Zn2Hg3SeTe4 (C2)
functional: B1WC
remark: doubtful: it includes the strain energy of another functional's geometry
enthalpy of mixing ΔH_mix from the I-4 end members Zn5SeTe4 and Hg5SeTe4: 4.095 meV/atom

Zn4HgSeTe4 (P1)
functional: B1WC
remark: doubtful: it includes the strain energy of another functional's geometry
enthalpy of mixing ΔH_mix from the I-4 end members Zn5SeTe4 and Hg5SeTe4: 3.935 meV/atom